Calculated properties

crystal & symmetry & case & method & remark & result \\
\hline
CdCoC$_2$O$_6$ & R$\bar{3}$ & - & DFT-PBE & - & largest atomic spin magnetic moment 2.621 μB; ΔH$_{mix}$ relative to CdCO$_3$ (R$\bar{3}$c) and CoCO$_3$ (R$\bar{3}$c) 1.480 meV per atom \\
CoNi$_6$(100) & C2/m & 9.9 Å thin film & DFT-PBEsol & - & vacuum work function 4.81 eV \\
W$_2$MoSi$_6$(100) & C2/m & 15.6 Å thin film & DFT-r2SCAN & - & vacuum work function 4.56 eV \\
NiCu$_5$(100) & C2/m & 6.1 Å thin film & optB88-vdW & - & vacuum work function 5.16 eV \\
NaS$_2$ & I$\bar{4}$2d & arsenic incorporated on the sulfur sublattice (4-fold site), 1 out of 16 & DFT-PBE & - & total magnetic moment per cell 1 μB; largest atomic spin magnetic moment 0.251 μB \\
MgCdTe$_2$(11$\bar{2}$0) & P3m1 & 9.2 Å thin film & PBE+D4 & - & CBM depth below vacuum 3.50 eV \\
PbGeSSe(100) & Pmn2$_1$ & 8.0 Å thin film & DFT-PBEsol & - & theoretical energy band gap 0.84 eV \\
TiZrCN & P4/mmm & - & DFT (LDA) & doubtful: it includes the strain energy of another functional's geometry & formation energy per atom -1.45 eV atom⁻¹ \\
La$_4$N$_2$Se$_3$(100) & Pnnm & 14.4 Å thin film & DFT-PBE & - & surface energy γ 0.95 J/m2 \\
Li$_2$TiSiO$_5$ & P4/nmm & - & MACE-MPA-0 (machine-learned potential) & - & formation energy per atom -2.86 eV atom⁻¹ \\
TaNb$_4$Ru$_5$ & C2/m & - & DFT-r2SCAN & - & DOS near E$_F$ (about ±0.2 eV) 0.668 states/eV per atom \\
GaVTe$_4$ & P2/m & neutral gallium-on-tellurium antisite (next to 1 Ga and 2 V), pure-element reservoirs, 24-atom supercell & optB88-vdW & doubtful: it includes the strain energy of another functional's geometry & defect formation energy 0.77 eV \\